DFT results

formula & system & method & remark & result \\
\hline
clean (100)-oriented TiN surface & reaction Mo(cht)(CO)3 → Mo(cht)(CO)2* + CO* (and then CO leaves to the gas; Mo(cht)(CO)3 = tricarbonyl(cycloheptatriene)molybdenum) at a full inhibitor layer of ethanol (bound by EtOH → C2H5O* + ½ H2; 6.7 per nm²), less one molecule per cell,, 1.78 nm² supercell, gas pressure 10 Pa & transition-state theory on r2SCAN+rVV10 & not checked against measurements; with estimated vibrations & EA (Arrhenius) for volatile product desorption at 250 °C 0.74 eV; log10 A (s⁻¹) for desorption of the gaseous product at 250 °C 15.8; log10 k in s⁻¹ for the product desorption step at 250 °C 8.7 \\
a-SiO2 (4.1 OH/nm²) & reaction O-H* + Mo(MeCp)(CO)2(NO) → O-Mo(CO)2(NO)* + MeCpH (Mo(MeCp)(CO)2(NO) = dicarbonyl(methylcyclopentadienyl)(nitrosyl)molybdenum) at a full inhibitor layer of bis(dimethylamino)dimethylsilane (bound by SiMe2(NMe2)2 + H* → SiC4H12N* + C2H7N; 2.1 per nm²), less one molecule per cell,, 1.45 nm² supercell, gas pressure 10 Pa & transition-state theory on ωB97M-V//r2SCAN+rVV10 & not checked against measurements; one patch of a glass that a learned potential made; the reference layer relaxed to a lower form; the slab has a lower form; with estimated vibrations & EA (Arrhenius) for volatile product desorption at 250 °C 1.18 eV; log10 k in s⁻¹ for the product desorption step at 250 °C 6.3 \\
a-Si3N4 with an areal density of 4.3 per nm² for NH2 and 4.3 per nm² for NH & reaction NH2* + HexSH → C6H13S* + NH3 (HexSH = hexanethiol), 1.16 nm² supercell, gas pressure 10 Pa & transition-state theory on optB88-vdW//r2SCAN+rVV10 & not checked against measurements; its edge-sharing tetrahedra may be unusually reactive; one patch of a glass that a learned potential made; the slab has a lower form & EA (Arrhenius) for volatile product desorption at 250 °C 0.47 eV; log10 k in s⁻¹ for the product desorption step at 250 °C 10.4 \\
F-terminated amorphous Al2O3 (7.2 F nm⁻²) & reaction Ru(PhEt)(Et-chd) → Ru(PhEt)* + Et-chd (Ru(PhEt)(Et-chd) = (1-ethyl-1,4-cyclohexadiene)(ethylbenzene)ruthenium), 1.11 nm² supercell, gas pressure 10 Pa & transition-state theory on rev-vdW-DF2//r2SCAN+rVV10 & not checked against measurements; one patch of a glass that a learned potential made; the slab has a lower form & EA (Arrhenius) for volatile product desorption at 250 °C 0.35 eV; log10 k in s⁻¹ for the product desorption step at 250 °C 13.0 \\
amorphous HfO2 with 6.7 OH per nm² & reaction [C2H5S2]* + HfCl4 → Cl* + [C2H5S2]HfCl3 at a full inhibitor layer of 1,2-ethanedithiol (bound by ethanedithiol + OH* → C2H5S2* + H2O; 3.3 per nm²), 1.19 nm² cell, gas at 10 Pa & transition-state theory on optB88-vdW//r2SCAN+rVV10 & not checked against measurements; one patch of a glass that a learned potential made; the separated products may be too high; with estimated vibrations & EA (Arrhenius) for volatile product desorption at 250 °C 1.26 eV; log10 k in s⁻¹ for the product desorption step at 250 °C 8.0 \\
(NH2 + H)/Si(100)-(2×1) (1 NH2 and 1 H per dimer, all NH2 on the same side of the row) & reaction [C4H9S]* + HfCl4 → Cl* + [C4H9S]HfCl3 at a full inhibitor layer of butanethiol (bound by BuSH + NH2* → C4H9S* + NH3; 3.4 per nm²), less one molecule per cell,, 1.18 nm² supercell, gas pressure 10 Pa & transition-state theory on HSE06-D3(BJ)//r2SCAN+rVV10 & not checked against measurements; the separated products may be too high; with estimated vibrations & EA (Arrhenius) for volatile product desorption at 250 °C 1.58 eV; log10 k in s⁻¹ for the product desorption step at 250 °C 5.5 \\
amorphous MoO3 with 4.1 OH per nm² (a model of molybdenum's native oxide) & reaction [C2H5O]* + HfCl4 → Cl* + [C2H5O]HfCl3 at a full inhibitor layer of ethanol (bound by EtOH + OH* → C2H5O* + H2O; 3.4 per nm²), less one molecule per cell,, 1.46 nm² cell, gas at 10 Pa & transition-state theory on r2SCAN+rVV10 & not checked against measurements; in the adsorbed product the ligand only bridges to the surface; one patch of a glass that a learned potential made; other bonds change too; with estimated vibrations & EA (Arrhenius) for volatile product desorption at 250 °C 1.88 eV; log10 A (s⁻¹) for desorption of the gaseous product at 250 °C 19.6; log10 k in s⁻¹ for the product desorption step at 250 °C 1.5 \\
clean NiSi(010) (Pnma setting, b the shortest axis) & reaction [C6H5N]H* + Hf(NMe2)4 → [C6H5N]Hf(NMe2)3* + HNMe2 (Hf(NMe2)4 = tetrakis(dimethylamido)hafnium) at a full inhibitor layer of aniline (bound by aniline → C6H6N* + H*; 2.7 per nm²), 1.13 nm² supercell, gas pressure 10 Pa & transition-state theory on rev-vdW-DF2//r2SCAN+rVV10 & not checked against measurements; other bonds change too; the slab has a lower form; with estimated vibrations & EA (Arrhenius) for volatile product desorption at 250 °C 0.64 eV; log10 k in s⁻¹ for the product desorption step at 250 °C 12.4 \\
product state of O-H* + Ru(C6H6)(chd) → O-Ru(C6H6)(chd·H)* on a-TiO2 at 4.1 OH nm⁻² & reaction Ru(C6H6)(chd·H)* + H2 → RuH(C6H6)* + chd·H2, 1.46 nm² supercell, gas pressure 10 Pa & transition-state theory on optB88-vdW//r2SCAN+rVV10 & not checked against measurements; one patch of a glass that a learned potential made & EA (Arrhenius) for volatile product desorption at 250 °C 0.62 eV; log10 k in s⁻¹ for the product desorption step at 250 °C 10.6 \\
OH-covered wurtzite CoO(0001) (5.7 bridging OH/nm²) as a model for the native oxide on Co & reaction C4H12NOSi* + H* → C4H13NOSi at a full inhibitor layer of bis(dimethylamino)dimethylsilane (bound by SiMe2(NMe2)2 + H* → SiC4H12N* + C2H7N; 2.8 per nm²), lateral cell area: 1.40 nm² & transition-state theory on HSE06-D3(BJ)//r2SCAN+rVV10 & r2SCAN+rVV10 missed its lab check on layers' densities and losses & EA (Arrhenius) for volatile product desorption at 250 °C 1.10 eV; log10 k in s⁻¹ for the product desorption step at 250 °C 8.8 \\
disordered RuO2 layer on Ru(0001), with 3.8 OH per nm² (a model of ruthenium's native oxide) & reaction [C4H9O3P]H* + Ru(EtCp)2 → [C4H9O3P]Ru(EtCp)* + EtCpH (Ru(EtCp)2 = bis(ethylcyclopentadienyl)ruthenium) at a full inhibitor layer of butylphosphonic acid (bound by BuPO3H2 + OH* → PC4H10O3* + H2O; 3.8 per nm²), less one molecule per cell,, 1.57 nm² cell, gas at 10 Pa & transition-state theory on r2SCAN+rVV10 & not checked against measurements; one patch of a glass that a learned potential made; the reference layer relaxed to a lower form; with estimated vibrations & EA (Arrhenius) for volatile product desorption at 250 °C 0.92 eV; log10 A (s⁻¹) for desorption of the gaseous product at 250 °C 18.0; log10 k in s⁻¹ for the product desorption step at 250 °C 9.1 \\
amorphous Ta2O5 with 4.7 OH·nm⁻² following the surface reaction O-H* + Mo(C6H6)2 → O-Mo(C6H6)(C6H6·H)* & reaction Mo(C6H6)(C6H6·H)* + H2 → MoH(C6H6)* + C6H6·H2, 1.27 nm² supercell, gas pressure 10 Pa & transition-state theory on r2SCAN+rVV10 & not checked against measurements; one patch of a glass that a learned potential made; the slab has a lower form; with estimated vibrations & EA (Arrhenius) for volatile product desorption at 250 °C 2.10 eV; log10 A (s⁻¹) for desorption of the gaseous product at 250 °C 18.8; log10 k in s⁻¹ for the product desorption step at 250 °C -1.4 \\